First-principles data

- amorphous indium zinc oxide with an atomic In:Zn ratio of 1:5, Zn atom (with a share of the trapped electrons; neighbours O at 1.89, 1.92 and 2.05 Å; nearest metal Zn at 2.77 Å; 2.34 Å from the defect) at interstitial H (charge -1; as a hydroxyl; nearest metals Zn at 2.3 Å, Zn at 2.3 Å, In at 2.5 Å, Zn at 2.6 Å and Zn at 2.6 Å): r²SCAN (remark: such values missed their lab check; a learned potential made the glass; it may ionize in a larger cell; metals trap two of the electrons, and in HSE06 such forms are almost never as stable as charge +1; includes a lasting rearrangement of the glass) zinc-67 quadrupolar coupling C_Q -27.4 MHz, quadrupolar asymmetry 0.54
- a-HfO2 functionalized with OH at 6.7 groups/nm², surface Hf atom (bonded to 6 O, and to F of the adsorbate; 1.4 Å below the adsorbate-free surface's top heavy atom) beside intact adsorbed hexafluoroacetylacetone (enol), coverage 0.84 per nm²: r2SCAN+rVV10 (remark: one small patch, and a learned potential made the glass; at best metastable, as a reacted form is lower; a bond of the surface opens) shortest Hf–O bond length 1.99 Å, longest Hf–O bond length 2.25 Å, substrate–adsorbate bond distance d(Hf–F) 2.46 Å